First-principles data

compound & system & method & remark & result \\
\hline
methyl-terminated amorphous SiO2 with residual OH (2.8 Si-CH3 and 1.4 OH per nm²), a model of SiOCH & reaction O-H* + Ru(EtCp)(dmpd) → O-Ru(EtCp)* + Hdmpd (Ru(EtCp)(dmpd) = (2,4-dimethylpentadienyl)(ethylcyclopentadienyl)ruthenium) at a full inhibitor layer of butylphosphonic acid (bound by BuPO3H2 + OH* → PC4H10O3* + H2O; 0.7 per nm²), 1.45 nm² periodic slab model & HSE06-D3(BJ)//r²SCAN+rVV10 & not checked against measurements; one patch of a glass that a learned potential made; the slab may have a lower form & E(adsorbed products) − E(separated reactants) 0.48 eV; ΔE_r for non-interacting reactants going to non-interacting products 1.59 eV \\
clean Mo(110) & reaction Ru(tmm)(CO)3 → C7H5O3Ru* + H* (by C-H scission; Ru(tmm)(CO)3 = tricarbonyl(trimethylenemethane)ruthenium) at a full inhibitor layer of acetic acid (bound by AcOH → C2H3O* + O* + ½ H2; 3.9 per nm²), less one molecule per cell,, 1.54 nm² periodic slab model & optB88-vdW//r²SCAN+rVV10 & not checked against measurements; no path to this product was searched & E(adsorbed products) − E(separated reactants) -0.43 eV \\
the reaction Hdmpd* → dmpd* + H* on Ru(0001) & Hdmpd: 2,4-dimethyl-1,3-pentadiene, dmpd: 2,4-dimethylpentadienyl & RPBE//rev-vdW-DF2 & not checked against measurements & reaction energy at infinite separation of the adsorbed species -0.37 eV \\
the reaction CH3N(CH2)CH2CH(CH3)O* → CH3N(CH)CH2CH(CH3)O* + H* on Ni(111) & - & RPBE//rev-vdW-DF2 & not checked against measurements & reaction energy at infinite separation of the adsorbed species -0.17 eV \\
elementary step CHCO* → CHC* + O* on CH3C-covered Rh(111) with 6.0 preadsorbed CH3C per nm² & periodic surface cell of 1.01 square nanometres & r²SCAN+rVV10//rev-vdW-DF2 & not checked against measurements; the slab's lower magnetic state isn't used & reaction energy at infinite separation of the adsorbed species 0.79 eV \\
dissociation of adsorbed HF into adsorbed F and H atoms on the Si-terminated (021) surface of C49-TiSi2 (lattice constants a < c < b) & - & r²SCAN+rVV10//rev-vdW-DF2 & not checked against measurements & reaction energy at infinite separation of the adsorbed species -1.72 eV \\
clean W(110) & reaction HfCl4 → HfCl3* + Cl*, 1.13 nm² periodic slab model & r²SCAN+rVV10 & not checked against measurements; other bonds change too & E(adsorbed products) − E(separated reactants) -3.06 eV \\
otherwise clean silicon (001)-(2×1) surface whose top atomic layer is germanium & reaction SiH2Cl* → SiHCl* + H* (decomposition of an adsorbed fragment; the group's H moves to a surface Ge atom that is three or more bonds from its site, and its Si atom bonds to a surface Ge atom that is three or more bonds from its site) at the two atoms of one dimer (Ge-SiH2Cl and Ge-Cl), 2.36 nm² simulation cell & rev-vdW-DF2//r²SCAN+rVV10 & not checked against measurements & ΔE_r to the product at the lowest-energy site found -0.10 eV \\
elementary step CH2CNCH2* → CH2NCCH* + H* at the Ni/Si-terminated (111) surface of NiSi & - & r²SCAN+rVV10//rev-vdW-DF2 & not checked against measurements; the surface itself rearranges & reaction energy at infinite separation of the adsorbed species -0.13 eV \\
the reaction SiH3CH3* → CH3* + SiH3* on Si-terminated PtSi(011) (axes b < a < c) & - & optB88-vdW//rev-vdW-DF2 & not checked against measurements & reaction energy at infinite separation of the adsorbed species -1.35 eV \\
the reaction Hf(NH)I2* → HfNI2* + H* on Hf/N-terminated HfN(100) & - & r²SCAN+rVV10//rev-vdW-DF2 & this method puts whole depositions too far uphill; the program warned about an electronic state & reaction energy at infinite separation of the adsorbed species -0.02 eV \\
the reaction CN* → C* + N* on Ir(211) & - & optB88-vdW//rev-vdW-DF2 & not checked against measurements & reaction energy at infinite separation of the adsorbed species -0.16 eV \\
reaction CoCl* + H* → Co* + HCl* on Si-terminated CoSi2(111) & - & r²SCAN+rVV10//rev-vdW-DF2 & this method puts whole depositions too far uphill & reaction energy at infinite separation of the adsorbed species 1.05 eV \\
fluorinated α-Al2O3(0001), with 15.3 F per nm² & ligand transfer F* + Hacac → acac* + HF, which hands acac to a top Al atom (originally bonded to 3 O and 3 F), 1.37 nm² cell & ωB97M-V//r²SCAN+rVV10 & not checked against measurements; a surface atom is also pulled from its site; the product has a lower form & energy change of reaction, separated reactants to products after desorption 2.36 eV; energy of the desorbed gaseous product relative to its adsorbed state 0.91 eV \\
Si(100)-(2×1), with one H on each dimer atom & etch step (*Si)2(*SiH)SiF + HF(g) + H2O(g) → (*Si)2SiF2 + *SiH2 + H2O(g) (HF breaking the Si-Si dimer bond, with H2O as the proton's relay; doped with As; As in place of a subsurface Si, two bonds from the site), 1.18 nm² cell & r²SCAN+rVV10 & not checked against measurements; a state is metallic, and so sensitive to the k-mesh; for very heavy doping, and the dopant's effect is uncertain by about 0.1 eV & ΣE(isolated products) − ΣE(isolated reactants) -1.46 eV; relative energy of the adsorbed product state (separated reactants = 0) -1.69 eV; energy required to desorb the volatile reaction product 0.23 eV \\